First-principles data

Within PW91, the delta-TiN(001) surface (10.6 Å film) is found to have a density of states N(E) averaged over approximately EF ± 0.2 eV of 0.436 states/eV per atom.

the rhombohedral Co1 Ru1(112̄0) surface in No. 166 (7.7 Å film) was studied in LDA, where its density of states N(E) averaged over approximately EF ± 0.2 eV equals 1.625 states/eV per atom, its spin polarization near EF equals -1.54 % and its maximum site-projected spin moment equals 1.319 Bohr magnetons.

MnCoAl2 in P4/mmm was studied in PBE, where its density of states N(E) averaged over approximately EF ± 0.2 eV equals 0.446 states/eV per atom, its average electron speed at the Fermi level equals 3.836 10⁵ m/s, its spin polarization near EF equals -1.97 % and its maximum site-projected spin moment equals 2.257 Bohr magnetons.

the trigonal Pt1 Se1 Te1(112̄0) surface in No. 156 (9.8 Å film) was studied in PW91, where its density of states N(E) averaged over approximately EF ± 0.2 eV equals 0.280 states/eV per atom.

Within r2SCAN, a (11-20) film of Au1 Pd1 (about 8 Å thick ({110} on the underlying cubic axes), with Pt for the outermost Pd) is found to have a density of states N(E) averaged over approximately EF ± 0.2 eV of 0.992 states/eV per atom.

Within r2SCAN, the hexagonal N2 Nb1 Ta1(112̄0) surface in No. 187 (7.4 Å film) is found to have a density of states N(E) averaged over approximately EF ± 0.2 eV of 0.487 states/eV per atom.

Within LDA, the (001) surface of ZnAl2 in Immm (4.2 Å film) is found to have a density of states N(E) averaged over approximately EF ± 0.2 eV of 0.446 states/eV per atom.

Within optB86b-vdW, monoclinic Al1 Se4 V1 in No. 10 is found to have a density of states N(E) averaged over approximately EF ± 0.2 eV of 0.445 states/eV per atom, a spin polarization near EF of 30.77 % and a maximum site-projected spin moment of 0.321 Bohr magnetons.

Within PW91, B1 HfN is found to have a density of states N(E) averaged over approximately EF ± 0.2 eV of 0.310 states/eV per atom and an average electron speed at the Fermi level of 10.72 10⁵ m/s.

Within LDA, the monoclinic Ge2 Si2 Ti1 V1(100) surface in No. 5 (8.3 Å film) is found to have a density of states N(E) averaged over approximately EF ± 0.2 eV of 0.653 states/eV per atom.

the rhombohedral N2 Zr3(0001) surface in No. 167 (10.4 Å film) was studied in PBEsol, where its density of states N(E) averaged over approximately EF ± 0.2 eV equals 0.750 states/eV per atom.

hexagonal Mo1 N2 V1 in No. 194 was studied in r2SCAN, where its density of states N(E) averaged over approximately EF ± 0.2 eV equals 0.436 states/eV per atom.

A sheet of CuScAsCl in R3m (2 layers) was studied in LDA, where its density of states N(E) averaged over approximately EF ± 0.2 eV equals 0.909 states/eV per atom.

the monoclinic Co1 Mo2 S4(100) surface in No. 12 (16.6 Å film) was studied in PBE, where its density of states N(E) averaged over approximately EF ± 0.2 eV equals 0.558 states/eV per atom.

Within PBE, the orthorhombic Si2 Ti1 Zr1(010) surface in No. 26 (5.1 Å film) is found to have a density of states N(E) averaged over approximately EF ± 0.2 eV of 1.139 states/eV per atom.

Within PBE, the C38-type MnAlGe(001) surface (5.8 Å film) (remark: doubtful) is found to have a density of states N(E) averaged over approximately EF ± 0.2 eV of 0.432 states/eV per atom and a spin polarization near EF of 25.22 %.